{"formula": "hexagonal SrMnO3", "sg": "P63/mmc", "xc": "DFT-PBEsol", "remark": "not the ground state", "formation energy [eV per atom]": -2.4}